First-principles data

AuFe2Rh [P4/mmm], neutral iron-on-rhodium antisite defect, relative to the pure elements, supercell of 32 atoms
functional: TM
remark: doubtful: it includes the strain energy of another functional's geometry
defect formation enthalpy ΔH_f: 0.44 eV

Ge11Sn5 [P-4m2], neutral missing tin atom (site 3 of 3), Sn-rich limit, 32-atom supercell
functional: r2SCAN
remark: doubtful
defect formation enthalpy ΔH_f: 1.86 eV

NbTiZn4 [F-43m], neutral missing niobium atom, relative to the pure elements, supercell of 24 atoms
functional: r2SCAN
defect formation enthalpy ΔH_f: 1.74 eV

K2UO4 [I4/mmm], neutral K vacancy, 35-atom cell, from the pure elements
functional: r2SCAN
defect formation enthalpy ΔH_f: 4.30 eV

AgCaLaSe3 [P21/m], neutral missing selenium atom (next to 1 Ag), relative to the pure elements, supercell of 24 atoms
functional: r2SCAN+D4
remark: doubtful: it includes the strain energy of another functional's geometry
defect formation enthalpy ΔH_f: 3.62 eV

Ti3Ir2CuGaAl2 [Amm2], neutral Ga-on-Ir antisite, 27-atom cell, from the pure elements
functional: LDA
remark: doubtful: it includes the strain energy of another functional's geometry
defect formation enthalpy ΔH_f: 1.35 eV

Cu4GaY [Cmmm], neutral yttrium interstitial, relative to the pure elements, supercell of 36 atoms
functional: PBEsol
defect formation enthalpy ΔH_f: 2.20 eV

In2RhY6 [P-62m], neutral xenon interstitial defect, relative to the pure elements, supercell of 27 atoms
functional: r2SCAN+SOC
remark: doubtful: it includes the strain energy of another functional's geometry
defect formation enthalpy ΔH_f: 4.21 eV